| formula | system | functional | remark | shift of the top interface's electron barrier from the stoichiometric interface's [eV] |
|---|---|---|---|---|
| a shorted capacitor of wurtzite Al0.67Sc0.33N (0001) between Pt(111) electrodes | 8 cation planes thick, ordered alloy with zigzag chains of the rarer cation, fcc Pt strained to fit the film, abrupt single-domain model, with Al in place of all the outermost cations at its top interface, polarized away from the top interface | RPBE on r²SCAN+rVV10 geometries | not checked against measurements | 0.07 |